Computed values

| compound | symmetry | system | functional | volume [Å³/atom] |
|---|---|---|---|---|
| ordered Mo$_{0.75}$W$_{0.25}$O$_3$ | P1 | biaxial ε$_∥$ = -1.5%, (001) plane | r²SCAN+SOC | 12.9 |
| Ti$_3$NbAl$_4$ | C2 | - | DFT (r2SCAN) | 16.3 |
| ScCdGaAl | Pmmm | - | DFT (r2SCAN) | 18.4 |
| W$_{10}$CuAg | Immm | - | DFT (PBEsol) | 15.6 |
| CVMo | P2/m | - | r²SCAN+SOC | 11.6 |
| PbSn$_4$SeTe$_4$ | I4mm | biaxial ε$_∥$ = +3%, (100) plane | N12 | 33.0 |
| YAlCO | P6$_3$mc | - | WC | 13.2 |
| Ti$_2$NbGa | Fm$\bar{3}$m | - | PET-OMat-S (machine-learned potential) | 16.6 |